Formula & Space group & Case & Functional & Density of states within about 0.2 eV of the Fermi level [states/eV per atom] \\
\hline
Zr2In(001) & C2/m & 13.8 Å thin film & r²SCAN+rVV10 & 0.919 \\